DFT results

| Compound | System | Theory | Remark | Mean initial-state O 1s core-level shift (CLS) in binding energy vs. the same atoms without the defect [eV] |
|---|---|---|---|---|
| amorphous oxide of In and Zn in the atomic ratio 5:1 | 13 O atoms (those within 4 Å of the defect) at interstitial H (charge -1; as H on metal; nearest metals In at 1.9 Å, In at 1.9 Å, In at 3.2 Å, In at 3.2 Å and In at 3.5 Å) | r2SCAN | not checked against measurements; a learned potential made the glass; usually not the lowest form at this charge; includes a lasting rearrangement of the glass; without the cell's charged background, about 0.2 eV higher per unit of positive charge | 0.04 |